Computed values

Mo(C2H5)F* → MoF* + C2H5* on Mo(110)
functional: optB88-vdW//rev-vdW-DF2
remark: this method puts whole depositions too far uphill
ΔE_rxn (species adsorbed separately): 0.07 eV

CCHCHCHCHC* + O* → CCHCHCCHC* + OH* on Ru(0001)
functional: rev-vdW-DF2
remark: not checked against measurements
ΔE_rxn (species adsorbed separately): 0.44 eV